Simulation summary

Sn2GeSi3N8 (space group Cc) by r2SCAN => theoretical density 4.743 g/cc, avg. NN distance r<sub>NN</sub> 1.780 Å, a 8.336 Å, length of lattice vector b 14.32 Å, unit-cell parameter c 5.942 Å, conventional-cell β 91.48 deg
Al8 Co1 Pt2 Ru5 (space group #139) by PBEsol => V/N 13.2 Å3/atom
HfZrGe2 (space group R-3m), neutral Zr vacancy, 28-atom cell, from the pure elements by PBEsol => formation energy E<sub>f</sub> 4.30 eV
Al5 Mg1 Sc4 (space group #123), (110) surface, 6.7 Å film by HSE06 (remark: doubtful: it includes the strain energy of another functional's geometry) => γ<sub>surf</sub> 1.19 J/m^2